Calculated properties

At the HSE06 + SOC level, hole-type charge carriers in BaHgS$_{2}$ (space group Pmc2$_{1}$, No. 26) shows a (S²σ/τ)_max at T = 300 K of 5.3 ×10¹⁰ W/(m K² s), a (S²σ/τ)_max at T = 600 K of 14 ×10¹⁰ W/(m K² s) and a (S²σ/τ)_max at T = 900 K of 22 ×10¹⁰ W/(m K² s). At the HSE06 + SOC level, conduction-band electrons in Al$_{2}$As$_{4}$CaSr$_{2}$ (space group C2/m, No. 12) shows a (S²σ/τ)_max at T = 300 K of 6.0 ×10¹⁰ W/(m K² s), a (S²σ/τ)_max at T = 600 K of 19 ×10¹⁰ W/(m K² s) and a (S²σ/τ)_max at T = 900 K of 37 ×10¹⁰ W/(m K² s).